Computed values

Within SCAN, NbTa2B6 [P6/mmm] is found to have a volume per atom of 9.1 Å³/atom.